Q: What does PBE0-D3(BJ)//ωB97X-D3(BJ) give for the gas-phase electron-impact dissociative ionization e + SiH₃(NC₄H₈) → SiH₃⁺ + NC₄H₈ + 2e (ligand: pyrrolidino) (remark: not checked against measurements)?
A: The thermochemical reaction threshold ΔE(0 K) is 11.78 eV.

Q: What does r2SCAN-D4//ωB97X-D3(BJ) give for the gas-phase dissociative ionization e⁻ + RuMeF → RuF⁺ + CH3 + 2 e⁻ (remark: not checked against measurements)?
A: The thermochemical reaction threshold ΔE(0 K) is 10.71 eV.

Q: What does ωB97M-V//ωB97X-D3(BJ) give for the gas-phase dissociative electron attachment e⁻ + ScFCl2 → ScCl2⁻ + F (remark: not checked against measurements)?
A: The thermochemical reaction threshold ΔE(0 K) is 5.11 eV.

Q: What does CCSD(T)//ωB97X-D3(BJ) give for the gas-phase ion-pair formation e⁻ + GeH3(NMe2) → GeH2(NMe2)⁺ + H⁻ + e⁻ (remark: not checked against measurements)?
A: The thermochemical reaction threshold ΔE(0 K) is 9.05 eV.

Q: What does CCSD(T)//ωB97X-D3(BJ) give for the gas-phase ion-pair formation e⁻ + SiI(OMe)2 → Si(OMe)2⁺ + I⁻ + e⁻ (remark: not checked against measurements)?
A: The thermochemical reaction threshold ΔE(0 K) is 6.87 eV.

Task: estimate the r2SCAN-D4//ωB97X-D3(BJ) result for the gas-phase dissociative ionization e⁻ + BMe(NEtMe) → B(NEtMe) + CH3⁺ + 2 e⁻ (remark: not checked against measurements).
Answer: thermochemical reaction threshold ΔE(0 K) 13.24 eV

Task: estimate the PBE0-D3(BJ)//ωB97X-D3(BJ) result for the gas-phase dissociative ionization e⁻ + HfEt(NMe2)3 → Hf(NMe2)3 + C2H5⁺ + 2 e⁻ (remark: not checked against measurements).
Answer: thermochemical reaction threshold ΔE(0 K) 11.25 eV

Task: estimate the r2SCAN-D4//ωB97X-D3(BJ) result for dissociative electron attachment to gas-phase CHF₂Cl yielding CF₂Cl⁻ + H (remark: not checked against measurements).
Answer: thermochemical reaction threshold ΔE(0 K) 2.18 eV

Q: What does PBE0-D3(BJ)//ωB97X-D3(BJ) give for the gas-phase dissociative electron attachment e⁻ + GeMe3Br → GeMe2Br⁻ + CH3 (remark: not checked against measurements)?
A: The thermochemical reaction threshold ΔE(0 K) is 1.29 eV.

Q: What does CCSD(T)//ωB97X-D3(BJ) give for the gas-phase dissociative ionization e⁻ + InMe(OAc) → InMe⁺ + OAc + 2 e⁻ (remark: not checked against measurements)?
A: The thermochemical reaction threshold ΔE(0 K) is 10.35 eV.

Q: What does B2GP-PLYP-D3(BJ)//ωB97X-D3(BJ) give for the gas-phase ion-pair dissociation e⁻ + AlBr₂I → AlBrI⁺ + Br⁻ + e⁻ (remark: not checked against measurements)?
A: The thermochemical reaction threshold ΔE(0 K) is 8.18 eV.

Q: What does CCSD(T)//ωB97X-D3(BJ) give for the gas-phase ion-pair formation e⁻ + SeEtCl → SeCl⁻ + C2H5⁺ + e⁻ (remark: not checked against measurements)?
A: The thermochemical reaction threshold ΔE(0 K) is 8.26 eV.